- hexagonal close-packed Ag, +1.2% biaxial strain in the (10-10) plane: EAM (force field) energy relative to the unstrained structure 2.176 meV/atom, ⟨σ∥⟩ (tension positive) 1.706 GPa